Simulation summary

r²SCAN run on wurtzite-stannite Cu2CdSiS4, Sb(Si) center, 1 in 4 finished: total spin magnetic moment of the cell = 1 Bohr magnetons, largest atomic spin magnetic moment = 0.171 Bohr magnetons
r2SCAN+SOC run on IrGe2 (Fm-3m), Ga substituting for Ge, 1 in 16 finished: electronic density of states near the Fermi level (within about 0.4 eV) = 0.452 states/eV per atom
PBEsol run on RuCu3Al8 (No. 221), Pd(Cu) center, 1 in 6 finished: substitution energy E_sub = -1.28 eV
mBEEF run on chalcopyrite GaAlAs2 (No. 122) (remark: doubtful: it includes the strain energy of another functional's geometry) finished: formation enthalpy = -0.54 eV per atom
SevenNet-0 (machine-learned potential) run on Ni2Zr3Ge4 (C2/m), neutral Ge vacancy (3-fold site), 27-atom cell, from the pure elements finished: E_form = 2.15 eV
LDA run on Nb5Te4 (No. 87), Zn(Nb) center (12-fold site), 1 in 25 (remark: doubtful: it includes the strain energy of another functional's geometry) finished: substitution energy E_sub = 2.76 eV
TM run on SrNi2Zn3 (Cmcm) (remark: doubtful: it includes the strain energy of another functional's geometry) finished: formation enthalpy = -0.20 eV per atom
r²SCAN run on Ca5Se4Te (No. 87), Se(i)^0 center, 30-atom cell, from the pure elements finished: E_form = 1.71 eV
AM05 run on NiO2, F(O) center in a sheet, 1 in 24 finished: E_vac − E_VBM = 7.01 eV
r²SCAN run on Y4Cu3Zn (No. 123) finished: volume = 21.2 Å³/atom
r2SCAN+SOC run on Au8Ge (No. 139), (110) facet, 12.3 Å film finished: electronic density of states near the Fermi level (within about 0.2 eV) = 0.296 states/eV per atom
r²SCAN run on Cu2ZnSnS4 (No. 82), As(Cu) center (site 1 of 2), 1 in 8 finished: unit cell dimension a = 5.413 Å, cell parameter along the c axis = 11.15 Å, average of the 4 shortest interatomic distances from the doping site = 2.530 Å, relative change in mean atomic volume = 2.896 %
HISS run on Pt2CuGa (No. 123), Cu(Pt)^0 center, 32-atom cell finished: electronic density of states near the Fermi level (within about 0.4 eV) = 0.176 states/eV per atom
PBEsol run on Sr8AuP5 (No. 82), Vac(Sr)^0 center (site 1 of 2), 28-atom cell, from the pure elements (remark: doubtful) finished: E_form = 3.93 eV
PBEsol run on Hf6TiC5N2 (Cm), neutral Hf vacancy (site 6 of 6), 42-atom cell finished: electronic density of states near the Fermi level (within about 0.4 eV) = 0.196 states/eV per atom
r²SCAN run on WMoPtAl9 (No. 149), Vac(Al)^0 center (site 3 of 4), 36-atom cell finished: electronic density of states near the Fermi level (within about 0.4 eV) = 0.435 states/eV per atom
PBEsol run on SnGe3S6SeTe (No. 160) finished: formation enthalpy = -0.24 eV per atom
mTASK run on Pb3Sn2S2Te3 (Cm), In substituting for Sn (next to 3 S and 3 Te), 1 in 6 finished: theoretical width of the largest electronic gap close to EF = 0.554 eV, theoretical HOMO-LUMO energy gap ΔEHL = 0.000 eV
HSE06 run on IrRhZnSi (No. 216), (110) facet, 6.3 Å film finished: theoretical electronic band gap = 0.00 eV
HSE12s run on Nb3Te (No. 223) finished: electronic density of states near the Fermi level (within about 0.4 eV) = 0.419 states/eV per atom
MACE-MPA-0 (machine-learned potential) run on WRhPtNi (I-4m2), (100) surface, 5.7 Å film finished: surface formation energy = 2.54 J/m2
HSE06 run on Ta6W5Mo (No. 71), Vac(Ta)^0 center (next to 2 Mo and 6 W), 24-atom cell, from the pure elements (remark: doubtful: it includes the strain energy of another functional's geometry) finished: E_form = 5.57 eV
PBEsol run on BaAg2SiSe2Te2 (No. 5), Vac(Ba)^0 center, 32-atom cell, from the pure elements finished: E_form = 4.80 eV
HISS+SOC run on Zr2PtSi2 (No. 127) finished: theoretical electronic band gap = 0.00 eV